DFT results

With LDA+U, we obtain for tetragonal GdGe2MgPt (I-4m2) a volume of 18.1 Å³/atom. With optB86b-vdW, we obtain for monoclinic AgInSn (P2/m) a calculated band gap of 0.00 eV. With BEEF-vdW, we obtain for rhombohedral ordered HgS0.4Te0.6 (R3m) (remark: doubtful: it includes the strain energy of another functional's geometry) an energy of formation of 0.01 eV/atom. With r2SCAN, we obtain for rhombohedral IO6RbSr2 (R-3) a mean electronic relative permittivity of 3.043, a long-wavelength refractive index (mean over directions) of 1.744 and a birefringence (extraordinary less ordinary index) of 0.013.